aluminum antimonide (Cmcm) | r²SCAN+D3(BJ) (remark: doubtful: it includes the strain energy of another functional's geometry) | total energy per atom referenced to the zinc-blende (B3) structure: 255.9 meV atom⁻¹
B1 cadmium sulfide | PBE+D3+SOC (remark: doubtful: it includes the strain energy of another functional's geometry) | total energy per atom referenced to the zinc-blende (B3) structure: 86.04 meV atom⁻¹
silicon carbide (P6̄m2) | PET-OMAD-S (machine-learned potential) | total energy per atom referenced to the zinc-blende (B3) structure: 1300 meV atom⁻¹
zinc selenide (P4/nmm) | LDA (remark: doubtful: it includes the strain energy of another functional's geometry) | total energy per atom referenced to the zinc-blende (B3) structure: 177.2 meV atom⁻¹
rock-salt GaP (Fm-3m) | PET-MAD-S 1.6 (machine-learned potential) | total energy per atom referenced to the zinc-blende (B3) structure: 494.3 meV atom⁻¹